Simulation summary

When CH3C(CH)C(CH2)CH3 on the mixed aluminum/ruthenium-terminated RuAl (110) surface is calculated with rev-vdW-DF2 (remark: this method missed its lab check), the formation energy ΔE_f with respect to gaseous CH4 and H2 is 4.13 eV.
We ran HSE on tin on the yttrium site in cubic Y2O3 (charge -2, spin 1/2, on the Y site with 6 O at a mean 2.28 Å, about C3 symmetry, nucleus: O with 3 Y at 2.16 to 2.26 Å, 2.84 Å from the atom with the most spin, mean of 3 alike) (remark: this charge is never the stable one) and found that its principal component of A(¹⁷O) with the smallest absolute value is -21.1 MHz, its intermediate-magnitude principal value of the ¹⁷O hyperfine tensor is -21.1 MHz, its ¹⁷O HFC principal value A_ii (greatest in magnitude) is -33.4 MHz and its core spin-polarisation contribution to A_iso(¹⁷O) is 2.97 MHz.
We ran G0W0@ωB97X-D3(BJ)//ωB97X-D3(BJ) on gaseous SiCl2(NCO) (name: dichloro(isocyanato)silicon) (remark: not checked against measurements) and found that its binding energy of occupied level 1 counted down from the HOMO, degenerate levels counted once is 9.3 eV, its binding energy of occupied level 2 counted down from the HOMO, degenerate levels counted once is 11.8 eV, its binding energy of occupied level 3 counted down from the HOMO, degenerate levels counted once is 12.2 eV, its binding energy of occupied level 4 counted down from the HOMO, degenerate levels counted once is 12.3 eV, its binding energy of occupied level 5 counted down from the HOMO, degenerate levels counted once is 12.4 eV and its binding energy of occupied level 6 counted down from the HOMO, degenerate levels counted once is 12.8 eV.
When a C atom (bonded to H, C and 2 Co) of intact adsorbed dicobalt hexacarbonyl tert-butylacetylene on hydroxylated (-111) surface of monoclinic HfO2 with 2.3 terminal and 2.3 bridging OH groups per nm² (0.76 nm⁻² coverage) is calculated with r²SCAN on r²SCAN+rVV10 geometries (remark: less sure, as electrons probably drifted into a level that the hole pulls down), the QTAIM charge of C in the presence of the core hole, including the hole's charge is -1.22 e and the Bader electron gain ΔN of the adsorbate in response to core ionization (overestimates the transferred charge) is 0.13.
When a complex of cadmium on the gallium site and cadmium on the gallium site in wurtzite GaN (charge +1, spin 3/2, about C1 symmetry, nucleus: Cd with 4 N at 2.11 to 2.19 Å, part of the defect, 2.14 Å from the atom with the most spin) is calculated with PBEsol on HSE06 geometries (remark: the isotropic part lacks core polarization), the Fermi contact coupling constant of ¹¹¹Cd is 95.8 MHz and the axial part (A∥ − a_iso)/2 of the cadmium-111 hyperfine interaction is 2.47 MHz.
When the gas-phase reaction [B(SiH3)3]2 → 2 B(SiH3)3 is calculated with PBE0-D3(BJ) (remark: not checked against measurements), the entropy of reaction at 298 K and 1 bar is 211 J/(mol K).
When Mg at the Σ3 (112)[1-10] symmetric tilt grain boundary in fcc Ir (substituting on the most open Ir site, one solute atom per 0.72 nm²) is calculated with r²SCAN (remark: this method missed its lab check), the solute segregation energy, referenced to a substitutional site in bulk Ir (negative values favour segregation) is -0.07 eV.
We ran r²SCAN+rVV10 on a Hf atom (in C4H12HfN2; bonded to 2 N, and to 3 O of the surface) of the adsorbed product of the step Hf(NMe2)3* → Hf(NMe2)2* + NMe2* (earlier: Hf(NMe2)4 dissociates at its bond to NMe2) on bare m-ZrO2(-111) surface (0.75 nm⁻² coverage) (remark: the product may have lower forms) and found that its minimum Hf–N bond length is 2.11 angstrom, its longest Hf–N bond is 2.20 angstrom, its shortest Hf–O_surf bond distance is 1.99 angstrom, its distance from Hf to the farthest surface O atom bonded to it is 2.17 angstrom and its vertical offset Δz from the highest non-H atom of the pre-adsorption surface is 0.9 angstrom.
When a vacancy of Ti in tetragonal SrTiO3 [I4/mcm] (net spin 1 μB at charge -1 and 0 μB at charge -2, in a metastable form at charge -1) is calculated with DD-r²SCAN (remark: one charge is never the lowest (negative U); depends on the cell's size; may include a distortion of the host itself; such barriers missed their lab check, and real ones can be far lower), the classical electron capture barrier at charge -1 from the configuration coordinate diagram is 0.27 eV.
When O_C at the extrinsic Frank partial in C [Fd-3m] (Burgers vector 1/3⟨111⟩, line along ⟨110⟩, fault plane (111), core structure: 5/7 ring, with every atom fourfold, one defect per 10.1 Å of line) is calculated with HSE06 on r²SCAN geometries (remark: not checked against measurements), the ground-state charge of the core-segregated defect with E_F at the middle of the band gap is 0.00 e, the lowest-formation-energy charge state in the bulk crystal, E_F at midgap is 0.00 e, the core-site defect level (+1/0) above bulk E_v is 1.53 eV, the core-site defect level (0/-1) above bulk E_v is 3.20 eV, the (+2/+1) transition level above the bulk valence band maximum for the defect in bulk material is 0.30 eV and the (+1/0) transition level above the bulk valence band maximum for the defect in bulk material is 2.06 eV.
We ran GGA-PBEsol on the band of the symmetric W-F stretch of F bonded to Ru and W (one mode per cell) at the reacting site after the step WF6 → WF5* + F* on clean Ru(0001) (1.0 nm² surface cell) (remark: not checked against measurements; the product may have lower forms) and found that its infrared band strength per cell for out-of-plane polarisation is 5.2 km/mol.
We ran LC-ωPBE-D3(BJ)/SMD//B3LYP-D4 on the aqueous cleavage of the Si-O bond of Si(CH3)(OH)2-OSiH3 (a cluster model of a low-k organosilicate) by water (helped by F⁻) (3 further explicit waters, etchant at 1 mol/L, associative path) (remark: this method missed its lab check; the change with temperature is unreliable) and found that its log10 of the reaction rate per bond in 1/s from the Eyring equation at 80 °C with 1 M etchant is -2.4.
When the aqueous equilibrium [In(H2O)6]³⁺ + CN⁻ ⇌ [In(CN)(H2O)5]²⁺ + H2O (ligand, in any protonation state: cyanide) is calculated with PBE0-D3(BJ)/SMD//B3LYP-D4 with 12 explicit outer waters (remark: the same calculation in ωB97M-V/SMD missed its lab check; the method's mean absolute error on like measurements is 3.3 log units), the log10 of the stability constant at 25 °C is 8.8.
When an O vacancy with added N near the interface of Al2O3 on 4H-SiC(0001) (0.8 Å into the amorphous Al2O3 from interface 1, the Si face, (0001), of 4H-SiC against Al2O3) is calculated with HSE (remark: one site in one model; includes a wider rearrangement of the stack; not checked against measurements), the E_b(N) at constant q = 0 (vs. free N atom, E_b > 0 means bound) is 5.69 eV, the binding energy relative to an isolated N atom with the Fermi level at midgap of 4H-SiC (positive = bound) is 6.32 eV and the E_b vs. free N atom (E_F = E_c of 4H-SiC, > 0 if bound) is 7.88 eV.
We ran r²SCAN+rVV10//rev-vdW-DF2 on SiH3/Si-terminated CoSi2(111) with an Co precoverage of 5.4 nm⁻² (supercell area of 1.12 nm²) (remark: the same calculation in rev-vdW-DF2 missed its lab check on clean surfaces; may include the slab's own magnetism) and found that its formation energy ΔE_f with respect to gaseous SiH4 and H2 is -2.56 eV and its change in E_ads with respect to the pristine surface (positive = less strongly bound) is -1.54 eV.
We ran HSE06 on r²SCAN geometries on an O atom (bonded to 1 Ga and 3 Zn; 3.79 Å from the defect) at an O vacancy (charge 0; the missing O was bonded to 2 Ga and 1 Zn; nearest metals Ga at 1.4 Å, Zn at 1.8 Å, Ga at 2.0 Å, Zn at 3.1 Å and Zn at 3.2 Å) in non-crystalline Ga-Zn oxide of metal composition Ga:Zn = 1:1 (remark: such values missed their lab check; a learned potential made the glass) and found that its ¹⁷O quadrupole coupling C_Q (eQV_zz/h) is 1.98 MHz.